Computed values

LC-ωPBE-D3(BJ)/SMD//B3LYP-D4 predicts that the aqueous cleavage of the Si-O bond of Si(OSiH3)2(OH)-OSiH3 (a cluster model of SiO2) by H2F3⁻ (3 further explicit waters, etchant at 1 mol/L, associative path) (remark: this method missed its lab check; the change with temperature is unreliable) has a lg(k/s⁻¹) per bond from Eyring theory at 80 °C and c(etchant) = 1 mol/L of 2.9.

r²SCAN-D4/SMD//B3LYP-D4 gives W–O scission by 2 HF(aq) in the WO<sub>2</sub>(OH)-OWO<sub>2</sub>OH cluster representing WO<sub>3</sub> (pathway with the new ligand coordinating to the metal first, 3 additional explicit waters, preformed etchant complex at 1 mol/L) (remark: this method missed its lab check; the change with temperature is unreliable; rough, as its top isn't a saddle; the metal has fewer neighbors than in many solids, so may react far more easily than its film; the metal may hold too few waters; ωB97M-V's barriers on metals are below measured ones; forms with a further bridge, which can be much lower, were left out) a log10 of the Eyring rate constant per bond (s⁻¹) at 80 °C and 1 M preassociated etchant of 5.8.

r²SCAN-D4/SMD//B3LYP-D4 predicts that acid-promoted hydrolysis of the Si–C linkage in Si(OH)<sub>3</sub>–CH<sub>2</sub>SiH<sub>3</sub> (model compound for SiC or SiCO) with aqueous H<sub>3</sub>O⁺ (3 extra explicit H2O, [etchant] = 1 M, dissociative mechanism) (remark: this method missed its lab check; the change with temperature is unreliable; probably too high, as the hydronium must stay beside the bond) has a lg(k/s⁻¹) per bond from Eyring theory at 80 °C and c(etchant) = 1 mol/L of -10.4 and a lg(k/s⁻¹) per bond from Eyring theory at 160 °C and c(etchant) = 1 mol/L of -8.0.

ωB97M-V/C-PCM//B3LYP-D4 predicts that the breaking of the germanium–silicon bond of Ge(OSiH<sub>3</sub>)<sub>2</sub>(SiH<sub>3</sub>)-SiH<sub>3</sub>, a cluster mimicking SiGe covered by its native oxide, by the OH⁻ ion in water (1 M etchant, 3 more waters treated explicitly, associative channel) (remark: this method missed its lab check; the change with temperature is unreliable; rough, as its top isn't a saddle; ωB97M-V's barriers for Ge and SiGe are far above those from measured etch rates) has a lg(k/s⁻¹) per bond from Eyring theory at 80 °C and c(etchant) = 1 mol/L of 1.7.

ωB97M-V/C-PCM//B3LYP-D4 predicts that neutral Ga–As bond hydrolysis in Ga(OH)<sub>2</sub>(H<sub>2</sub>O)–AsH<sub>2</sub> (GaAs cluster model) in water (extra explicit H2O: 4, medium: pure water, reaction: hydrolysis) (remark: this method missed its lab check; the change with temperature is unreliable; the metal has fewer neighbors than in many solids, so may react far more easily than its film; the metal may hold too few waters; ωB97M-V's barriers on metals are below measured ones) has a log₁₀(k<sub>TST</sub>/s⁻¹) per bond (pure H₂O, 80 °C) of -1.4 and a log₁₀(k<sub>TST</sub>/s⁻¹) per bond (pure H₂O, 160 °C) of -0.3.

PBE0-D3(BJ)/SMD//B3LYP-D4 predicts that the reaction of the HF<sub>2</sub>⁻ anion with GeH(SiH<sub>3</sub>)(OH)–SiH<sub>3</sub> (model compound for SiGe) that cleaves the Ge–Si linkage in water (3 additional explicit water molecules, 1 M etchant, direct pathway without adduct formation) (remark: this method missed its lab check; the change with temperature is unreliable; ωB97M-V's barriers for Ge and SiGe are far above those from measured etch rates) has a lg(k/s⁻¹) per bond from Eyring theory at 80 °C and c(etchant) = 1 mol/L of -9.8.

r²SCAN-D4/SMD//B3LYP-D4 predicts that the oxidation of the In–P bond in the InP cluster model In(OH)<sub>2</sub>(H<sub>2</sub>O)-PH<sub>2</sub> by H<sub>2</sub>O<sub>2</sub> in aqueous solution (extra explicit H2O: 3, etchant: 1 mol/L, reaction type: multistep oxidation) (remark: this method missed its lab check; the change with temperature is unreliable; the metal has fewer neighbors than in many solids, so may react far more easily than its film; the metal may hold too few waters; ωB97M-V's barriers on metals are below measured ones) has a lg(k/s⁻¹) per bond from Eyring theory at 80 °C and c(etchant) = 1 mol/L of 1.5.

r²SCAN-D4/SMD//B3LYP-D4 predicts that the aqueous cleavage of the Si-N bond of Si(OPO(OH)2)(OH)2-NHSiH3 (a cluster model of nitride in phosphoric acid) by F⁻ (1 M etchant, 3 more waters treated explicitly, associative channel) (remark: this method missed its lab check; the change with temperature is unreliable; ωB97M-V's Si-N barriers are far below those from measured etch rates) has a lg(k/s⁻¹) per bond from Eyring theory at 80 °C and c(etchant) = 1 mol/L of 8.2.

LC-ωPBE-D3(BJ)/SMD//B3LYP-D4 predicts that aqueous-phase HCl attack cleaving the B–O linkage of a B(OH)<sub>2</sub>-OSi(OH)<sub>3</sub> cluster representing borosilicate glass (extra explicit H2O: 3, etchant: 1 mol/L, preassociated, mechanism: associative) (remark: this method missed its lab check; the change with temperature is unreliable) has a log10 of the Eyring rate constant per bond (s⁻¹) at 80 °C and 1 M preassociated etchant of -2.3.

r²SCAN-D4/SMD//B3LYP-D4 gives Si-N bond breaking by acid hydrolysis (H<sub>3</sub>O⁺ in water, Si3N4 cluster model Si(NHSiH<sub>3</sub>)<sub>2</sub>(NH<sub>2</sub>)-NHSiH<sub>3</sub>) (1 M etchant, 3 more waters treated explicitly, associative channel) (remark: this method missed its lab check; the change with temperature is unreliable; ωB97M-V's Si-N barriers are far below those from measured etch rates) a lg(k/s⁻¹) per bond from Eyring theory at 80 °C and c(etchant) = 1 mol/L of 7.8 and a lg(k/s⁻¹) per bond from Eyring theory at 160 °C and c(etchant) = 1 mol/L of 7.9.

DLPNO-CCSD(T)/CBS//B3LYP-D4 plus ωB97M-V/SMD solvation predicts that the aqueous oxidation of the Si-Si bond of Si(OH)2F-SiH3 (a cluster model of silicon) by HO2⁻ (3 further explicit waters, etchant at 1 mol/L, multistep oxidation) (remark: this method missed its lab check; the change with temperature is unreliable) has a lg(k/s⁻¹) per bond from Eyring theory at 80 °C and c(etchant) = 1 mol/L of 8.4.

r²SCAN-D4/SMD//B3LYP-D4 predicts that the aqueous cleavage of the Si-O bond of Si(OH)-O at a bridgehead of the cage Si(OSiH2O)3SiH (a cluster model of SiO2) by acid hydrolysis with H3O⁺ (3 further explicit waters, etchant at 1 mol/L, associative path) (remark: this method missed its lab check; the change with temperature is unreliable; probably too high, as the hydronium must stay beside the bond) has a lg(k/s⁻¹) per bond from Eyring theory at 80 °C and c(etchant) = 1 mol/L of -2.0 and a lg(k/s⁻¹) per bond from Eyring theory at 160 °C and c(etchant) = 1 mol/L of -1.3.

PBE0-D3(BJ)/SMD//B3LYP-D4 predicts that the aqueous oxidation of the Si-Si bond of SiH-Si at a corner of a ten-atom cage cut from silicon and capped with H, as on a (111) face (a cluster model of silicon) by H2O2 (3 extra explicit waters, c(etchant) = 1 mol/L, oxidation in one step) (remark: this method missed its lab check; the change with temperature is unreliable) has a lg(k/s⁻¹) per bond from Eyring theory at 80 °C and c(etchant) = 1 mol/L of -6.3.

LC-ωPBE-D3(BJ)/SMD//B3LYP-D4 predicts that the aqueous cleavage of the Si-O bond of Si(OSiH3)2(CH3)-OSiH3 (a cluster model of a low-k organosilicate) by HF with acetic acid (3 further explicit waters, etchant at 1 mol/L, its parts already together, associative path) (remark: this method missed its lab check; the change with temperature is unreliable) has a log10 of the Eyring rate constant per bond (s⁻¹) at 80 °C and 1 M preassociated etchant of 0.2.

r²SCAN-D4/SMD//B3LYP-D4 predicts that Ge–H bond scission by NH<sub>2</sub>O⁻(aq) in the GeH(GeH<sub>3</sub>)<sub>2</sub>-H cluster model of germanium (3 additional explicit water molecules, 1 M etchant, direct pathway without adduct formation) (remark: this method missed its lab check; the change with temperature is unreliable; ωB97M-V's barriers for Ge and SiGe are far above those from measured etch rates) has a lg(k/s⁻¹) per bond from Eyring theory at 80 °C and c(etchant) = 1 mol/L of -5.6.

r²SCAN-D4/SMD//B3LYP-D4 predicts that the Si–O bond-breaking reaction of Si(OH)<sub>3</sub>-OSn(OH)<sub>3</sub> (a molecular model of tin silicate) with HF and H<sub>3</sub>O⁺ acting together in water (extra explicit H2O: 3, etchant: 1 mol/L, preassociated, mechanism: associative) (remark: this method missed its lab check; the change with temperature is unreliable; the metal has fewer neighbors than in many solids, so may react far more easily than its film; the metal may hold too few waters; forms with a further bridge, which can be much lower, were left out) has a log10 of the Eyring rate constant per bond (s⁻¹) at 80 °C and 1 M preassociated etchant of 6.2.

PBE0-D3(BJ)/SMD//B3LYP-D4 gives the aqueous cleavage of the Si-N bond of Si(OH)3-NHCH3 (a cluster model of SiCN) by HF with H3O⁺ (3 further explicit waters, etchant at 1 mol/L, its parts already together, associative path) (remark: this method missed its lab check; the change with temperature is unreliable; ωB97M-V's Si-N barriers are far below those from measured etch rates) a log10 of the Eyring rate constant per bond (s⁻¹) at 80 °C and 1 M preassociated etchant of 7.2.

ωB97M-V/C-PCM//B3LYP-D4 predicts that the aqueous oxidation of the Si-Ge bond of SiHF2-GeH3 (a cluster model of SiGe) by H2O2 (3 further explicit waters, etchant at 1 mol/L, multistep oxidation) (remark: this method missed its lab check; the change with temperature is unreliable; ωB97M-V's barriers for Ge and SiGe are far above those from measured etch rates) has a lg(k/s⁻¹) per bond from Eyring theory at 80 °C and c(etchant) = 1 mol/L of 1.3.

LC-ωPBE-D3(BJ)/SMD//B3LYP-D4 gives the aqueous cleavage of the Si-O bond of Si(OSiH3)2(OH)-OSiH3 (a cluster model of SiO2) by H2SO4 (3 further explicit waters, etchant at 1 mol/L, its parts already together, associative path) (remark: this method missed its lab check; the change with temperature is unreliable) a log10 of the Eyring rate constant per bond (s⁻¹) at 80 °C and 1 M preassociated etchant of 0.9 and a log10 of the Eyring rate constant per bond (s⁻¹) at 160 °C and 1 M preassociated etchant of 1.2.

r²SCAN-D4/SMD//B3LYP-D4 predicts that the reaction of the H<sub>2</sub>PO<sub>4</sub>⁻ anion with Ge(OH)<sub>3</sub>–OGe(OH)<sub>3</sub> (model compound for GeO<sub>2</sub>) that cleaves the Ge–O linkage in water (1 M etchant, 3 more waters treated explicitly, associative channel) (remark: this method missed its lab check; the change with temperature is unreliable) has a lg(k/s⁻¹) per bond from Eyring theory at 80 °C and c(etchant) = 1 mol/L of 7.8 and a lg(k/s⁻¹) per bond from Eyring theory at 160 °C and c(etchant) = 1 mol/L of 8.2.

PBE0-D3(BJ)/SMD//B3LYP-D4 predicts that the aqueous oxidation of the Ge-Ge bond of Ge(GeH3)(OH)2-GeH3 (a cluster model of germanium) by HOCl (3 further explicit waters, etchant at 1 mol/L, multistep oxidation) (remark: this method missed its lab check; the change with temperature is unreliable; B3LYP-D4 and ωB97M-V disagree, so the saddle may be misplaced; ωB97M-V's barriers for Ge and SiGe are far above those from measured etch rates) has a lg(k/s⁻¹) per bond from Eyring theory at 80 °C and c(etchant) = 1 mol/L of -0.8.

PBE0-D3(BJ)/SMD//B3LYP-D4 gives aqueous Si-Ge scission with F⁻ as the etching species (Si(GeH<sub>3</sub>)<sub>2</sub>F-GeH<sub>3</sub> cluster for SiGe) (1 M etchant, 3 more waters treated explicitly, associative channel) (remark: this method missed its lab check; the change with temperature is unreliable; ωB97M-V's barriers for Ge and SiGe are far above those from measured etch rates) a lg(k/s⁻¹) per bond from Eyring theory at 80 °C and c(etchant) = 1 mol/L of 1.9.

r²SCAN-D4/SMD//B3LYP-D4 predicts that the aqueous oxidation of the Si-Si bond of SiH2(OH)-SiH2PH2 (a cluster model of phosphorus-doped silicon) by peracetic acid (extra explicit H2O: 3, etchant: 1 mol/L, reaction type: multistep oxidation) (remark: this method missed its lab check; the change with temperature is unreliable) has a lg(k/s⁻¹) per bond from Eyring theory at 80 °C and c(etchant) = 1 mol/L of 2.4.

r²SCAN-D4/SMD//B3LYP-D4 gives the aqueous cleavage of the Si-C bond of SiF3-CH3 (a cluster model of a low-k organosilicate) by HF2⁻ (3 further explicit waters, etchant at 1 mol/L, associative path) (remark: this method missed its lab check; the change with temperature is unreliable) a lg(k/s⁻¹) per bond from Eyring theory at 80 °C and c(etchant) = 1 mol/L of -2.4.